{"formula": "Ti4NiAu", "sg": "P4/mmm", "xc": "r²SCAN", "electronic DOS at the Fermi energy [per eV per atom]": 0.63}
{"formula": "Fe-Ni-Pt compound Fe₄NiPt", "sg": "Pmmm", "xc": "r²SCAN", "ε″ (interband, 0.5 eV)": 53, "ε″ (interband, 0.75 eV)": 35, "ε″ (interband, 1 eV)": 28, "ε″ (interband, 1.25 eV)": 22, "ε″ (interband, 1.5 eV)": 20, "ε″ (interband, 2 eV)": 23}
{"formula": "Ta4Mn3Fe", "sg": "Pmmm", "xc": "r²SCAN", "CIELAB lightness": 81, "CIE 1976 a* coordinate": -1, "b* value": -1, "chroma in the CIE L*a*b* colour space": 1}
{"formula": "CsCdCmTe3", "sg": "Cmcm", "xc": "r²SCAN+rVV10", "first-neighbor distance r(Cd–Te) [Å]": 2.79, "shortest Cm–Te bond length [Å]": 3.16, "first-neighbor distance r(Cs–Te) [Å]": 3.81}
{"formula": "CuVO₃F", "sg": "P1̄", "xc": "r²SCAN", "electron effective mass along an axis tilted 14 degrees from [11̄0] [m_e]": 1.2, "electron effective mass along an axis tilted 11 degrees from [101] [m_e]": 12, "electron effective mass along an axis tilted 6 degrees from [111̄] [m_e]": 21}
{"formula": "CuFeO(PO₄)", "sg": "Pnma", "xc": "r²SCAN+U", "stiffness coefficient c44 [GPa]": 85.1, "stiffness coefficient c55 [GPa]": 70.9, "stiffness coefficient c66 [GPa]": 47.2}
{"formula": "Sc-Pt-Au compound Sc₄PtAu₃", "sg": "Pmm2", "xc": "r²SCAN", "ε″ (interband, 0.5 eV)": 64, "ε″ (interband, 0.75 eV)": 55, "ε″ (interband, 1 eV)": 44, "ε″ (interband, 1.25 eV)": 27, "ε″ (interband, 1.5 eV)": 19, "ε″ (interband, 2 eV)": 13}
{"formula": "RbCuTiS3", "sg": "P21/m", "xc": "r²SCAN shifted to the HSE06 gap", "calculated offset of the absorption onset above the band gap [eV]": 0.19, "threshold energy for direct absorption of 10 per micrometer [eV]": 2.00, "direct contribution to the absorption coefficient at 589 nm [per μm]": 15, "ideal PCE at 0.5 μm absorber thickness (direct transitions only) [%]": 24.6}
{"formula": "cobalt uranium oxide Co₃U₂O₈", "sg": "Pnnm", "xc": "r²SCAN+U shifted to the HSE06 gap", "threshold energy for direct absorption of 1 per micrometer [eV]": 4.07, "calculated offset of the absorption onset above the band gap [eV]": 0.38, "threshold energy for direct absorption of 10 per micrometer [eV]": 4.36, "direct contribution to the absorption coefficient at 589 nm [per μm]": 0.00, "ideal PCE at 0.5 μm absorber thickness (direct transitions only) [%]": 0.1}
{"formula": "rubidium strontium neptunium oxide Rb₂SrNpO₄", "sg": "P2/m", "xc": "r²SCAN+U", "electric field gradient (EFG) V_zz at strontium nuclei [×10²¹ V/m²]": 10.2, "EFG asymmetry parameter η at the Sr site": 0.57, "Sr NQCC (absolute value) [MHz]": 75.4, "highest-frequency Sr NQR line [MHz]": 12.2}
{"formula": "potassium barium plutonium oxide K₂BaPu₂O₇", "sg": "I4/mmm", "xc": "r²SCAN", "cell volume per atom [Å³ per atom]": 17.2}
{"formula": "manganese rhodium phosphide MnRhP₂", "sg": "Pmc2₁", "xc": "r²SCAN", "logarithmic derivative of the magnetic moment with respect to volume": 2.79, "B [GPa]": 112}
{"formula": "scandium iron tin boride Sc₂Fe₅SnB₂", "sg": "P4/mbm", "xc": "r²SCAN", "Fe-site μ_spin magnitude (incl. SOC) [μB]": 2.26}
{"formula": "La-Mg-In compound La₂MgIn₅", "sg": "I4/mmm", "xc": "r²SCAN", "minimum In–In interatomic distance [Å]": 3.35, "first-neighbor distance r(La–In) [Å]": 3.35, "first-neighbor distance r(Mg–In) [Å]": 3.35}
{"formula": "BaMgIn", "sg": "P4/nmm", "xc": "r²SCAN", "cell volume per atom [Å³ per atom]": 34.5}
{"formula": "C34H26Co2N8O10", "sg": "P-1", "xc": "r²SCAN+rVV10", "stiffness coefficient c44 [GPa]": 14.9, "stiffness coefficient c55 [GPa]": 12.1, "stiffness coefficient c66 [GPa]": 12.4, "stiffness coefficient c14 [GPa]": 8.5, "stiffness coefficient c15 [GPa]": -11.2, "stiffness coefficient c16 [GPa]": -16.1}
{"formula": "ordered TiSb₀.₅P₀.₅", "sg": "P6₃/mmc", "xc": "r²SCAN", "mean Ti Bader volume [Å³]": 10.5, "mean Sb Bader volume [Å³]": 28.8, "mean P Bader volume [Å³]": 22.3}
{"formula": "silver lead fluoride Ag₂PbF₄", "sg": "I4₁/amd", "xc": "r²SCAN", "conduction-band density-of-states effective mass [m_e]": 7.9, "300 K effective density of conduction-band states N_C [per cm³]": 5.5e+20, "energy separation to the next conduction band [eV]": 1.07, "hole effective mass m_p* [m_e]": 5.2, "m_h* (DOS) [m_e]": 5.6, "valence band effective density of states N_v at 300 K [per cm³]": 3.3e+20}
{"formula": "VBr2", "sg": "R-3m", "xc": "r²SCAN+U+rVV10 shifted to the HSE06 gap", "threshold energy for direct absorption of 1 per micrometer [eV]": 4.18, "calculated offset of the absorption onset above the band gap [eV]": 0.17, "threshold energy for direct absorption of 10 per micrometer [eV]": 5.38, "direct contribution to the absorption coefficient at 589 nm [per μm]": 0.00, "ideal PCE at 0.5 μm absorber thickness (direct transitions only) [%]": 0.0}
{"formula": "K2SrThS4", "sg": "P2/m", "xc": "r²SCAN+rVV10", "stiffness coefficient c46 [GPa]": 7.2}
{"formula": "Sc-Mg-Pd compound ScMg₂Pd₂", "sg": "C2/m", "xc": "r²SCAN", "scandium 3d density of states at the Fermi energy per eV per scandium atom": 0.73, "palladium 4d density of states at the Fermi energy per eV per palladium atom": 0.10}
{"formula": "bismuth iron titanium oxide Bi₂FeTiO₆", "sg": "Pm", "xc": "r²SCAN+U", "electric field gradient (EFG) V_zz at iron nuclei [×10²¹ V/m²]": 15.3, "EFG asymmetry parameter η at the Fe site": 0.04, "electric field gradient (EFG) V_zz at titanium nuclei [×10²¹ V/m²]": -0.72, "EFG asymmetry parameter η at the Ti site": 0.59, "Ti NQCC (absolute value) [MHz]": 4.32, "highest-frequency Ti NQR line [MHz]": 0.892}
{"formula": "CeS₂I₂", "sg": "C2/m", "xc": "r²SCAN+rVV10", "E_above_hull [meV per atom]": 20, "cohesive energy per atom [eV per atom]": 3.97, "density [g/cm3]": 4.34, "formation energy per atom including spin-orbit coupling [eV per atom]": -1.283}
{"formula": "calcium aluminum germanide Ca₈Al₂Ge", "sg": "Immm", "xc": "r²SCAN", "Ge NQCC (absolute value) [MHz]": 37.8, "highest-frequency Ge NQR line [MHz]": 6.03}